Simulation summary

Compound; Space group; System; Functional; Remark; Result
monoclinic URbOSe2; #11; -; r2SCAN+rVV10; -; "energy above hull (E_hull) 70 meV atom⁻¹; cohesive energy 5.03 eV per atom; ρ_calc 5.74 g/cc; formation energy with SOC -2.033 eV per atom"
monoclinic AuRbCsF6; #8; -; r2SCAN shifted to the HSE06 gap; -; "n(0) 1.67; high-frequency relative permittivity 2.80; n at 589 nm 1.72; Δn (long-wavelength limit) 0.091; birefringence at 589 nm 0.133; direct absorption onset at α = 1 μm⁻¹ 2.67 eV"
tetragonal Pt14MoNb; #123; -; r2SCAN; -; computed band gap with SOC 0.00 eV
Sc6MnSb2; P-62m; -; r2SCAN; -; "Sc 3d partial density of states at the Fermi level per eV per Sc atom 0.58; Mn 3d partial density of states at the Fermi level per eV per Mn atom 0.14; Sb 5s partial density of states at the Fermi level per eV per Sb atom 0.002; Sb 5p partial density of states at the Fermi level per eV per Sb atom 0.043"
Y3RuPt2; Cmmm; -; r2SCAN; -; "imaginary part of the dielectric constant due to interband transitions at 0.5 eV 74; imaginary part of the dielectric constant due to interband transitions at 0.75 eV 50; imaginary part of the dielectric constant due to interband transitions at 1 eV 31; imaginary part of the dielectric constant due to interband transitions at 1.25 eV 26; imaginary part of the dielectric constant due to interband transitions at 1.5 eV 21; imaginary part of the dielectric constant due to interband transitions at 2 eV 12"
TlSr2YBr8; P2/m; -; r2SCAN+rVV10; -; "number of electrons in occupied 6s states per Tl atom 2.0; occupied Tl 6s band center relative to the valence band maximum -3.28 eV; number of electrons in occupied 6p states per Tl atom 0.8; number of electrons in occupied 4d states per Y atom 1.6; number of electrons in occupied 4p states per Br atom 5.6; occupied Br 4p band center relative to the valence band maximum -2.04 eV"
tetragonal SnZnAg2; #123; -; r2SCAN; -; computed band gap with SOC 0.00 eV
scheelite-type potassium pertechnetate; #88; -; r2SCAN with spin–orbit coupling; -; "energy separation of the spin-split valence bands 0.00 meV; valence-band spin-splitting constant 0.00 eV Å; conduction-electron spin splitting 0.00 meV; k-linear conduction-band spin-splitting coefficient 0.00 eV Å"
tetragonal Ir2RhTi; #123; -; r2SCAN; -; "NN Ir–Ir separation 2.72 Å; Ti–Rh nearest-neighbor distance 2.72 Å"
tetragonal Ba2AtBr3; #115; -; r2SCAN+rVV10; -; formation energy from the elements -2.31 eV per atom
VCrNiIr; Pmmm; -; r2SCAN; -; net magnetization 0.35 Bohr magnetons per atom
CaLaPt10; Pmmm; -; r2SCAN; -; atomic volume 18.4 A^3/atom
tetragonal BiAg2BaS4; #121; -; r2SCAN+rVV10; -; "electric field gradient (EFG) Vzz at bismuth nuclei -8.14 ×10²¹ V/m²; EFG asymmetry parameter η at the Bi site 0.00; magnitude of e²qQ/h at the Bi site 83.1 MHz; highest pure quadrupole resonance frequency of bismuth 13.9 MHz; electric field gradient (EFG) Vzz at sulfur nuclei -11.3 ×10²¹ V/m²; EFG asymmetry parameter η at the S site 0.33"
rhombohedral V2NbTaO6; #146; -; r2SCAN+U; -; B0 180 GPa
CrTaMoO6; C2/c; -; r2SCAN+U shifted to the HSE06 gap; -; "computed absorption onset relative to the band gap 0.28 eV; direct absorption onset at α = 10 μm⁻¹ 3.28 eV; direct optical absorption coefficient α at λ = 589 nm 4.8 per μm; ideal solar cell efficiency for a 0.5 μm thick absorber with direct absorption only 24.6 %"
monoclinic Sn2AuBa; #15; -; r2SCAN; -; "electric field gradient (EFG) Vzz at barium nuclei 2.13 ×10²¹ V/m²; EFG asymmetry parameter η at the Ba site 0.17; magnitude of e²qQ/h at the Ba site 12.2 MHz; highest pure quadrupole resonance frequency of barium 6.11 MHz; electric field gradient (EFG) Vzz at tin nuclei -13.6 ×10²¹ V/m²; EFG asymmetry parameter η at the Sn site 0.66"
monoclinic MnIBr; #14; -; r2SCAN+U+rVV10; -; "Mn–Br nearest-neighbor distance 2.70 Å; Mn–I nearest-neighbor distance 2.88 Å"
C22H12F8N6NiO2; P-1; -; r2SCAN+rVV10; -; "effective mass mn* for electrons 14° away from [1−10] 5.6 mₑ; effective mass mn* for electrons 16° away from [110] 24 mₑ; electron mass 13° off the ab-plane normal 41 mₑ"
cubic IrMoNbHf; #216; -; r2SCAN; -; "free-carrier plasma frequency 3.39 eV; rms electron group velocity at EF 5.55 ×10⁵ m/s; interconnect figure of merit ρλ 25.6 ×10⁻¹⁶ Ω m²"
hexagonal SnPt2Y; #194; -; r2SCAN; -; "Re εr at 633 nm wavelength -3.2; imaginary part of the dielectric constant at a wavelength of 633 nm 11"
monoclinic YPmK2O4; #10; -; r2SCAN; -; "Y–O nearest-neighbor distance 2.31 Å; Pm–O nearest-neighbor distance 2.37 Å; K–O nearest-neighbor distance 2.78 Å"
orthorhombic TiLu2O5; #62; -; r2SCAN; -; "Ti–O nearest-neighbor distance 1.77 Å; Lu–O nearest-neighbor distance 2.23 Å"
monoclinic SnAl2Ag8; #12; -; r2SCAN; -; "Ag–Al nearest-neighbor distance 2.73 Å; Ag–Sn nearest-neighbor distance 2.88 Å"
orthorhombic PtNbB; #63; -; r2SCAN; -; "unscreened free-electron (Drude) plasma energy 4.71 eV; minimum unscreened plasma energy over polarizations 3.08 eV; energy of the lowest plasmon mode 18.54 eV; absorptance averaged over the solar spectrum in the opaque limit 41 %; luminous transmittance T_lum for a 10 nm thin film 17 %; hyperbolic bandwidth 0.00 eV"
C14H8S4; P2/c; -; r2SCAN+rVV10; -; formation energy from the elements 0.11 eV per atom
orthorhombic Re4ThSi2; #58; -; r2SCAN; metallic, and in good metals electrons carry most of the heat; "bulk-to-shear modulus ratio 1.94; longitudinal elastic wave velocity (vl) 5.16 km/s; S-wave velocity VS 2.85 km/s; average speed of sound 3.18 km/s; Debye temperature θD 370 K; κ_min 0.92 W/(m·K)"
orthorhombic Pd3Ba2As5; #72; -; r2SCAN; -; "Ba 5d partial density of states at the Fermi level per eV per Ba atom 0.22; Pd 4d partial density of states at the Fermi level per eV per Pd atom 0.38; As 4s partial density of states at the Fermi level per eV per As atom 0.062; As 4p partial density of states at the Fermi level per eV per As atom 0.49"
tetragonal CrSrF4; #140; -; r2SCAN+U; -; "magnetic Curie temperature 4.7 K; mean-field ordering temperature 8.0 K; paramagnetic Curie–Weiss temperature 8.0 K; energy width of the spin-wave spectrum 2.1 meV; stiffness constant D in the magnon dispersion E = Dq² 2.1 meV Å²; magnetic exchange stiffness (Aex) 0.04 pJ/m"
Na2Mg(SO4)2·16H2O; P-1; -; r2SCAN+rVV10; -; "electron mass 3° off the ab-plane normal 0.57 mₑ; effective mass of electrons in the plane perpendicular to that direction 0.54 mₑ"
rhombohedral U4Ba3N9; #166; -; r2SCAN; -; DOS at the Fermi level (SOC included) 0.27 per eV per atom
orthorhombic InThH; #63; -; r2SCAN; -; "mean atoms-in-molecules (AIM) charge on Th 1.65 e; mean atoms-in-molecules (AIM) charge on In -0.95 e; mean atoms-in-molecules (AIM) charge on H -0.70 e"
trigonal PbIrRbH6; #156; 193Ir nuclear gamma resonance (NGR) spectrum; r2SCAN; -; Ir isomer shift δ (vs. Ir metal) 0.48 mm/s